Simulation summary

r²SCAN+rVV10 with HSE06 band edges gives a Si dopant on an Al site in chalcopyrite In0.5Al0.5As (in the growth regime where the defect forms most readily) a formation energy for E_F in the middle of the band gap of 0.23 eV. r2SCAN gives rhombohedral CuTi2S4 (01-12) (terminated by S over S and Cu) a sphere-integrated magnetisation of the outermost titanium atoms of 0.24 Bohr magnetons. r²SCAN with HSE06 band edges gives antisite Sn on the Sr sublattice in tetragonal strontium tin oxide (remark: further charges may be stable) a luminescence band width at 300 K for capture of a hole by the defect with charge 0 of 0.61 eV. r²SCAN with HSE06 band edges predicts that a La dopant on a Sr site in tristrontium tungstate (Sr3WO6) in R-3 (in the growth regime where the defect forms most readily) (remark: further charges may be stable) has a formation energy for E_F in the middle of the band gap of -0.92 eV. r2SCAN gives the (001) surface plane of calcium platinum germanide CaPtGe2 in Cmcm (terminated by a half-occupied layer of CaGe2 over Ge) an out-of-plane displacement of outer calcium atoms (positive away from the slab centre) of -0.13 Å. HSE06 gives the (010) surface plane of strontium phosphide Sr3P4 in Fdd2 (terminated by SrP over SrP2, from the bulk band edges) an ionization potential of 3.69 eV. r²SCAN+rVV10 with HSE06 band edges predicts that In on Cd's site in HgCd2Se3 in Cc (site 4a at 0.5 0.08 0.5) has a (+1/0) donor level above the valence band of 0.93 eV and a (+1/0) donor level below the conduction band of 0.01 eV. HSE06 predicts that Rb vacancy in Rb2MoO2F4 in Ama2 (site 4b at 0.25 0.05 0) (remark: further charges may be stable) has a (0/-1) acceptor level above the valence band of 0.83 eV and a (0/-1) acceptor level below the conduction band of 4.28 eV. r²SCAN with HSE06 band edges predicts that Se vacancy in Na2PtSe2 in Cmc21 (site 4a at 0 0.05 0.26, in the growth that favours it most) (remark: further charges may be stable) has a formation energy (charge +2, Fermi level at VBM) of 2.24 eV, a formation energy (charge 0, Fermi level at VBM) of 1.82 eV, a formation energy (charge -1, Fermi level at VBM) of 3.44 eV and a formation energy (charge -2, Fermi level at VBM) of 5.08 eV. r²SCAN+rVV10 predicts that a self-trapped hole (STH) in barium disulfide (BaS2) in C2/c has a trapping energy of 0.21 eV, an energy level above the valence band maximum of 0.60 eV and a structural distortion energy ΔE_dist of 0.39 eV. r2SCAN gives the (01-12) surface plane of bismuth scandium sulfide BiScS2 in R-3m (terminated by S over BiSc) a surface energy σ of 0.40 J/m^2. r2SCAN gives the random-alloy phase of Ca3Ge0.762Sn0.238O in Pm-3m a volume per atom of 21.2 A^3/atom. r²SCAN+rVV10 with HSE06 band edges predicts that As on Te's site in ScSiTe3 in P-31m has an unpaired-electron count n_unp at a net charge of 0 of 1 and an unpaired-electron count n_unp at a net charge of -1 of 0.00. r²SCAN with HSE06 band edges gives antisite Ag on the Zn sublattice in silver zinc indium sulfide AgZn3InS5 in P1 (Wyck. 1a, frac. coords. 0.5 0.34 0.01, most defect-favoring growth limit) (remark: further charges may be stable) a formation energy (charge 0, Fermi level at VBM) of 0.81 eV and a formation energy (charge -1, Fermi level at VBM) of 1.44 eV. HSE06 gives interstitial H in ordered BeTe0.6Se0.4 in I-4m2 a (+1/-1) transition level above the valence band of 0.89 eV and a (+1/-1) transition level below the conduction band of 1.77 eV. r²SCAN+rVV10 with HSE06 band edges gives a Mg-site vacancy in silver magnesium indium selenide AgMg2InSe4 in I-42m (in the growth regime where the defect forms most readily) (remark: further charges may be stable) a formation energy (charge +4, Fermi level at VBM) of 2.66 eV, a formation energy (charge +3, Fermi level at VBM) of 1.98 eV, a formation energy (charge +2, Fermi level at VBM) of 1.68 eV, a formation energy (charge +1, Fermi level at VBM) of 2.22 eV, a formation energy (charge -1, Fermi level at VBM) of 2.68 eV and a formation energy (charge -2, Fermi level at VBM) of 3.96 eV. HSE06 gives W on Ga's site in ZnInGaO4 in R3m a (+3/+2) triple donor level above the valence band of 1.91 eV and a (+3/+2) triple donor level below the conduction band of 1.12 eV. r²SCAN with HSE06 band edges predicts that a Eu dopant on a Bi site in bismuth copper tungsten oxide BiCuW2O8 in P-1 (remark: further charges may be stable; Its formation energy is below zero at every Fermi level, so either the crystal takes up this defect in bulk, or a competing phase that would limit it isn't listed) has a (0/-1) acceptor level above the valence band of 1.20 eV and a (0/-1) acceptor level below the conduction band of 1.15 eV. r2SCAN gives the (103) surface plane of calcium rhodium germanide CaRh2Ge2 in I4/mmm (terminated by Rh over Ge) a tensile surface stress τ averaged over in-plane directions of -0.2 N/m. HSE06 gives a Si dopant on an Al site neighboring interstitial H in α-aluminum(III) oxide (remark: Si_Al–H_i(-2) has rearranged away from the named sites) a (-1/-2) double acceptor level above the valence band of 6.62 eV and a (-1/-2) double acceptor level below the conduction band of 1.48 eV. r2SCAN predicts that the (101) surface of TiAl2 in I41/amd (ending in Al over Al, Al and Ti) has a tensile surface stress τ averaged over in-plane directions of 1.9 N/m. r²SCAN+rVV10 predicts that the (001) surface plane of barium antimonide Ba2Sb in I4/mmm (terminated by Ba over Sb) has a vacuum work function of 1.64 eV. HSE06 predicts that a Nb dopant on a Sn site neighboring a Sb dopant on a Sn site in tetragonal rutile tin(IV) oxide has a binding energy ((Nb_Sn–Sb_Sn)^+2 formed from Nb_Sn^+1 + Sb_Sn^+1, positive = bound) of -0.30 eV and a binding energy ((Nb_Sn–Sb_Sn)^+1 formed from Nb_Sn^+1 + Sb_Sn^+1 + e⁻, positive = bound) of -0.23 eV. r2SCAN predicts that D023 hafnium trialuminide (114) (terminated by HfAl3 over HfAl3) has a vacuum work function of 4.33 eV. r²SCAN with HSE06 band edges gives interstitial O in scheelite SrWO4 in I41/a a (-1/-2) double acceptor level above the valence band of 3.36 eV and a (-1/-2) double acceptor level below the conduction band of 2.69 eV. HSE06 predicts that the random-alloy phase of Sr3Si0.125Ge0.875O in Pnma has a calculated fundamental gap including spin–orbit effects of 0.67 eV and a calculated bandgap bowing coefficient b of 0.11 eV. HSE06 predicts that a Mg-site vacancy in magnesium monoxide (MgO) has an emission FWHM at 300 K for electron capture in charge state -1 of 0.73 eV. r²SCAN+rVV10 with HSE06 band edges gives Cl on O's site in Li2HPO3·H2O in P21/c (site 4e at 0.26 0.14 0.25) a (+1/-1) transition level above the valence band of 3.74 eV and a (+1/-1) transition level below the conduction band of 4.17 eV. r2SCAN gives a neutral Al vacancy in Cu3Al in Pmmn (Al-rich) a formation enthalpy of 2.08 eV. r2SCAN predicts that a random alloy of Cr0.75Mo0.25 in Im-3m has an average magnitude of the local Cr spin moment (atomic spheres) of 2.36 Bohr magnetons and an average magnitude of the local Mo spin moment (atomic spheres) of 0.88 Bohr magnetons. PBE0 predicts that a Si dopant on a Hf site neighboring interstitial N in monoclinic hafnium(IV) oxide has a (+5/+3) transition level above the valence band of 0.79 eV, a (+3/+2) triple donor level above the valence band of 1.96 eV, a (+2/+1) double donor level above the valence band of 2.73 eV and a (+1/-1) transition level above the valence band of 3.03 eV. r²SCAN with HSE06 band edges gives an As dopant on a Sb site in half-Heusler YNiSb (in the growth regime where the defect forms most readily) a formation energy for E_F in the middle of the band gap of 0.67 eV.